DFT results

| Formula | Space group | Case | Theory | Remark | Result |
|---|---|---|---|---|---|
| Ga3AsSe3Te3 | #160 | - | LDA | - | average DOS within approximately ±0.2 eV of the Fermi level 0.288 states/eV per atom |
| ordered Sn0.5Ge0.25Si0.25 | #25 | -1.5% uniaxial strain along [010] | PBEsol | - | average DOS within approximately ±0.2 eV of the Fermi level 0.073 states/eV per atom; E_strain 1.722 meV atom⁻¹; uniaxial stress (tension positive) -1.282 GPa |
| ScAgCuIn | #216 | +2% biaxial strain in the (001) plane, other dimensions held | HISS | - | average DOS within approximately ±0.2 eV of the Fermi level 0.292 states/eV per atom; mean Fermi velocity ⟨v_F⟩ 7.583 10⁵ m/s; E_strain 8.599 meV atom⁻¹; average in-plane stress (tensile positive) 3.602 GPa |
| NbMo2Se2Te4 | #156 | at 3 GPa | OFR2 | - | average DOS within approximately ±0.2 eV of the Fermi level 0.451 states/eV per atom |
| NbTi2RuN4 | #156 | - | AM05 | - | average DOS within approximately ±0.2 eV of the Fermi level 0.668 states/eV per atom |
| PtNiSi | P3m1 | +3.6% uniaxial strain along [1-100] | vdW-DF-C09 | doubtful: it relaxed to a cell whose proportions differ from the given one's by over 8% | average DOS within approximately ±0.2 eV of the Fermi level 0.490 states/eV per atom; E_strain 5.802 meV atom⁻¹; uniaxial stress (tension positive) 3.262 GPa |
| Ca2Pd3 | #71 | - | r²SCAN+rVV10 | - | average DOS within approximately ±0.2 eV of the Fermi level 0.321 states/eV per atom |
| Mg2LuAg | #216 | on the lattice of Mg2LaAg | rev-vdW-DF2 | - | average DOS within approximately ±0.2 eV of the Fermi level 0.707 states/eV per atom; mean Fermi velocity ⟨v_F⟩ 5.609 10⁵ m/s |
| cubic Laves phase SrPd2 | Fd-3m | - | WC | - | average DOS within approximately ±0.2 eV of the Fermi level 0.487 states/eV per atom |
| Sc3HgGa2 | #123 | - | HSE06 | - | average DOS within approximately ±0.2 eV of the Fermi level 0.386 states/eV per atom; G_H 41.94 GPa; Hill Young's modulus E_H 107.9 GPa; C11 116.8 GPa; C12 60.34 GPa; C13 74.80 GPa |
| Hf2GaN | #194 | - | r²SCAN+SOC | - | average DOS within approximately ±0.2 eV of the Fermi level 0.275 states/eV per atom |
| A15 V3Pb | #223 | - | rVV10 | - | average DOS within approximately ±0.2 eV of the Fermi level 1.553 states/eV per atom |